Calculations on Al3CrO8Zn2 (R-3m) with r²SCAN+U yield an rms atomic displacement of zinc per Cartesian direction at 298 K of 0.065 Å, an rms atomic displacement of aluminum per Cartesian direction at 298 K of 0.058 Å, an rms atomic displacement of chromium per Cartesian direction at 298 K of 0.053 Å and an rms atomic displacement of oxygen per Cartesian direction at 298 K of 0.062 Å.
With r²SCAN+U, we obtain for BaO8V3 (P-1) an rms atomic displacement of barium per Cartesian direction at 298 K of 0.124 Å, an rms atomic displacement of vanadium per Cartesian direction at 298 K of 0.085 Å and an rms atomic displacement of oxygen per Cartesian direction at 298 K of 0.108 Å.